According to r2SCANh, Nb2V4O9 [#165] has an energy of formation of -2.75 eV/atom.